| Formula | Space group | Case | Method | Remark | Specific surface energy [J/m2] |
|---|---|---|---|---|---|
| TiWNi2Si2 | P21/m | (010) surface plane, 9.0 Å film | OFR2 | doubtful: it includes the strain energy of another functional's geometry | 2.70 |